First-principles data

| Crystal | Symmetry | System | Theory | Remark | Result |
|---|---|---|---|---|---|
| TaTi4C5 | I4/m | - | r2SCAN | - | volume per atom 10.3 Å³ per atom |
| Mg$_{2}$O$_{8}$Si$_{3}$ | C2/m, monoclinic | (110) surface, 14.2 Å thin film | PBEsol+D3(BJ) | - | calculated direct gap E$_{g}$,dir 4.480 eV |
| CuGaGe | F$\bar{4}$3m, cubic | (110) surface, 8.2 Å thin film | PBEsol | - | work function Φ 4.54 eV |
| Al$_{2}$Nb$_{3}$ | P4/mbm, tetragonal | (100) surface, 13.9 Å thin film | r2SCAN | - | work function Φ 4.20 eV |
| Au$_{5}$Pt | Cmmm, orthorhombic | (010) surface, 6.0 Å thin film | r2SCAN | - | surface energy σ 1.15 J m-2 |
| Gd$_{3}$InO$_{6}$ | Cmc2$_{1}$, orthorhombic | neutral Gd interstitial, 40 atoms per supercell, pure elements as reference | PBEsol | - | formation enthalpy 1.82 eV |
| Mo7RuN8 | P3m1 | F substituting for N (site 4 of 4), 1 in 16 | r²SCAN+D3(BJ)-ATM | - | substitution energy E$_{sub}$ 0.44 eV |
| Mo$_{7}$Ta | R$\bar{3}$m, rhombohedral | - | TM | - | density of states N(E) averaged over approximately E$_{F}$ ± 0.4 eV 0.530 states/eV per atom |
| MgTi5Ni6 | C2/m | Nb substituting for Ti (site 2 of 3), 1 in 10 | mBEEF | - | density of states N(E) averaged over approximately E$_{F}$ ± 0.4 eV 0.877 states/eV per atom |
| BaCuBiSe3 | P-1 | Co substituting for Cu, 1 in 6 | DD-r²SCANH | - | calculated widest DOS gap near the Fermi level E$_{F}$ 1.206 eV; calculated E$_{gap}$ (HOMO-LUMO) 1.206 eV; net spin magnetic moment per cell 2 μ_B; largest single-site spin moment (m$_{max}$) 1.926 μ_B |
| HgSe$_{6}$Sn$_{5}$ | C2/m, monoclinic | Bi atom occupying a Sn lattice site (site 1 of 3), 1 out of 15 | r2SCAN | - | density of states N(E) averaged over approximately E$_{F}$ ± 0.4 eV 0.253 states/eV per atom |
| Sr2NiCu | R3m | - | r2SCAN | - | volume per atom 29.9 Å³ per atom |
| As$_{2}$Ga$_{2}$In$_{5}$P$_{5}$ | Imm2, orthorhombic | Te atom occupying an As lattice site (next to 4 In), 1 out of 4 | HSE06 | doubtful: the k-mesh, or the interpolation on it, may be too coarse | calculated widest DOS gap near the Fermi level E$_{F}$ 0.977 eV |
| wolframite-type ScTaO4 | P2/c | Y substituting for Sc, 1 in 4 | PBEsol | - | substitution energy E$_{sub}$ -0.12 eV |
| CuPt$_{4}$RhTi$_{6}$ | I4/mmm, tetragonal | - | r²SCAN+SOC | - | density of states N(E) averaged over approximately E$_{F}$ ± 0.4 eV 1.006 states/eV per atom; enthalpy of mixing ΔH$_{mix}$ from the P4/mmm end members Ti$_{3}$RhPt$_{2}$ and Ti$_{3}$CuPt$_{2}$ -7.421 meV atom⁻¹ |
| CTi$_{2}$ | I4$_{1}$/amd, tetragonal | Ru atom occupying a Ti lattice site, 1 out of 16 | PET-OMat-S (machine-learned potential) | - | substitution energy E$_{sub}$ 0.92 eV |
| HfS$_{5}$Se$_{3}$Sn$_{3}$ | Pm, monoclinic | - | rVV10 | - | lowest zone-centre optic mode frequency (negative when imaginary) 38.07 cm⁻¹ |
| B$_{2}$Pd$_{3}$ | R$\bar{3}$c, rhombohedral | - | PBEsol | - | ΔE$_{f}$ -0.19 eV per atom |
| Cr3Si | Pm-3n | - | revTPSS | - | density of states N(E) averaged over approximately E$_{F}$ ± 0.4 eV 0.674 states/eV per atom |
| Ir$_{3}$Mg$_{2}$Sb | - | film, in (10$\bar{1}$0) orientation,, ca. 8 Å thick, in the ordered crystal's own setting, outermost Mg sites occupied by In | HSEsol | - | calculated E$_{g}$ 0.00 eV |
| In$_{4}$PdSr | P2$_{1}$/m, monoclinic | (100) surface, 4.4 Å thin film | r2SCAN | - | surface energy σ 0.79 J m-2 |
| Y4Ga3Al | Pmm2 | neutral Xe interstitial, 32-atom cell | PBEsol | - | density of states N(E) averaged over approximately E$_{F}$ ± 0.4 eV 0.768 states/eV per atom |
| NTi$_{6}$ | P$\bar{3}$1m, trigonal | neutral N-site vacancy, 28-atom simulation cell, N-rich chemical potentials | LDA | doubtful: it includes the strain energy of another functional's geometry | formation enthalpy 5.04 eV |
| Cu$_{4}$Ni$_{4}$Pt | I4/mmm, tetragonal | - | PBEsol | - | lowest zone-centre optic mode frequency (negative when imaginary) 129.8 cm⁻¹ |